DFT results

rs-MgO (16-f.u. supercell, 2 Mg replaced with Zn), one quasi-random cell, stress-free by DFT (LDA) (remark: not checked against measurements) => formation energy from 0.875 MgO (rock salt) + 0.125 ZnO (wurtzite) 21.8 meV per formula unit